At the HSE06 hybrid DFT level, hafnium monosulfide [I4₁md, tetragonal] shows a volume of 17.0 Å³ per atom.
According to r2SCAN meta-GGA, HfInS₂ [R3̄m, rhombohedral] has a resistivity times mean free path, ρλ (in the basal plane) of 13.63 10⁻¹⁶ Ω m² and a resistivity times mean free path, ρλ (along c) of 77.17 10⁻¹⁶ Ω m².
According to HISS+SOC, RbKBi2F8 [C2/m] has a calculated smallest direct gap of 5.986 eV.
According to r2SCAN meta-GGA, RbPbTlBr₆ [P312, trigonal] (under biaxial strain of +1.5% in the (112̄0) plane) has a lattice constant a of 7.631 Å, a lattice constant c of 7.436 Å, a density of 4.397 g/cm³, a mean distance to the nearest neighbour of 2.886 Å, a shortest distance from Tl to its first shell of neighbours of 2.774 Å and a longest distance from Tl to its first shell of neighbours of 2.788 Å.
At the HSE12 level, ordered Cd₀.₅Hg₀.₅TlCl [P4̄m2, tetragonal] shows a volume of 31.3 Å³ per atom.
At the r2SCAN meta-GGA level, Sr₂AgSi [Amm2, orthorhombic] shows a formation energy of -0.35 eV per atom.
According to PET-OMat-S+D3(BJ) (machine-learned potential), BaSe3 [P4/mbm] has a lowest optical phonon at the zone centre (negative if imaginary) of -89.74 cm⁻¹.
At the PET-MAD-S 1.6 (machine-learned potential) level, Ba2SbH [P4/nmm] shows a bulk modulus of 31 GPa.